| Crystal | Case | Method | Remark | Breaking Al-H bond distance at the TS [angstrom] | Transition-state imaginary-mode wavenumber with immobile slab atoms, sign dropped [cm-1] | net Bader charge on the adsorbate in the activated complex [e] | ZPE(TS) − ZPE(reactant state) [eV] |
|---|---|---|---|---|---|---|---|
| reaction AlH3(N(CH3)3)* → AlH2(N(CH3)3)* + H* on Al-terminated θ-CuAl2(001) precovered with 21.9 Cu per nm² | simulation cell of 1.46 nm² in the surface plane | rev-vdW-DF2 | the layer has a lower arrangement that the search missed; the surface itself rearranges; counts from the reactant's rearranged layer; the layer is metastable | 2.61 | 190 | 0.38 | -0.02 |
| surface reaction AlHF* → AlF* + H* on aluminum-terminated D023-ZrAl<sub>3</sub>(110) | - | rev-vdW-DF2 | - | 3.15 | 313 | -0.92 | -0.04 |